- gaseous SeEt2⁻, doublet, in loosely held pieces, anion of: diethylselenium: ωB97X-D3(BJ) (remark: the ion is at best metastable) closest Se-C distance 1.965 Å